Within SevenNet-l3i5 (machine-learned potential), In4NAs3 in P3m1 is found to have a volume of 25.7 Å³ per atom.
Within PBEsol, Ni5Cu7 in P3m1 is found to have a volume of 10.9 Å³ per atom.